DFT results

## MgZn2SSe2 (No. 119)
PBEsol results
C13: 52.59 GPa
C33: 85.84 GPa
C44: 28.33 GPa
polycrystalline Poisson's ratio ν (Hill average): 0.337
aggregate compressional wave velocity VP: 4.676 km/s
isotropic aggregate VS: 2.318 km/s

## ordered Mg0.4Cd0.2Zn0.4O (No. 119)
HSE06 results
C13: 115.2 GPa
C33: 153.0 GPa
C44: 62.29 GPa
polycrystalline Poisson's ratio ν (Hill average): 0.356
aggregate compressional wave velocity VP: 6.121 km/s
isotropic aggregate VS: 2.890 km/s

## ordered Cd0.25Zn0.75S0.5Se0.5 (No. 160)
HSE06 results
C13: 38.73 GPa
C33: 123.3 GPa
C44: 22.07 GPa
polycrystalline Poisson's ratio ν (Hill average): 0.317
aggregate compressional wave velocity VP: 4.502 km/s
isotropic aggregate VS: 2.332 km/s

## gamma-TiAl (P4/mmm)
PBEsol results
C13: 91.48 GPa
C33: 176.9 GPa
C44: 121.0 GPa
polycrystalline Poisson's ratio ν (Hill average): 0.248
aggregate compressional wave velocity VP: 7.440 km/s
isotropic aggregate VS: 4.306 km/s
lab value: TiAl (γ, P4/mmm): Poisson's ratio = 0.238

## CaYZn (No. 107)
PBEsol results
C13: 25.17 GPa
C33: 59.24 GPa
C44: 25.65 GPa
ħω_p (directional average): 2.595 eV
ab-plane unscreened plasma frequency: 2.760 eV
unscreened plasma frequency along c: 2.228 eV

## LiIrS2 (No. 164)
GAM results
C13: 30.69 GPa
C33: 85.71 GPa
C44: 20.58 GPa
polycrystalline Poisson's ratio ν (Hill average): 0.271
aggregate compressional wave velocity VP: 4.262 km/s
isotropic aggregate VS: 2.389 km/s

## LuScCu2O2Te2 (No. 99)
PBEsol+U+D3(BJ)-ATM results
C13: 60.31 GPa
C33: 139.9 GPa
C44: 32.01 GPa
polycrystalline Poisson's ratio ν (Hill average): 0.304
aggregate compressional wave velocity VP: 4.392 km/s
isotropic aggregate VS: 2.332 km/s

## KHBr2 (No. 166)
PBEsol results
C13: 9.19 GPa
C33: 20.23 GPa
C44: 1.15 GPa
polycrystalline Poisson's ratio ν (Hill average): 0.427
aggregate compressional wave velocity VP: 2.291 km/s
isotropic aggregate VS: 0.816 km/s

## BaPdH2 (No. 166)
vdW-DF-cx results
C13: 23.93 GPa
C33: 26.61 GPa
C44: 4.67 GPa
polycrystalline Poisson's ratio ν (Hill average): 0.370
aggregate compressional wave velocity VP: 2.794 km/s
isotropic aggregate VS: 1.268 km/s

## Ba3SiSe5 (I4/mcm)
PBEsol results
C13: 31.31 GPa
C33: 65.28 GPa
C44: 32.43 GPa
polycrystalline Poisson's ratio ν (Hill average): 0.257
aggregate compressional wave velocity VP: 3.573 km/s
isotropic aggregate VS: 2.043 km/s

## MgSc2Hf (No. 123)
PBEsol results
C13: 48.00 GPa
C33: 83.18 GPa
C44: 58.01 GPa
ħω_p (directional average): 3.021 eV
ab-plane unscreened plasma frequency: 3.500 eV
unscreened plasma frequency along c: 1.697 eV

## CoPt4Ni (P4/mmm)
PBEsol results
C13: 203.7 GPa
C33: 346.2 GPa
C44: 124.7 GPa
largest atomic spin magnetic moment: 1.998 Bohr magnetons
polycrystalline Poisson's ratio ν (Hill average): 0.318
aggregate compressional wave velocity VP: 4.743 km/s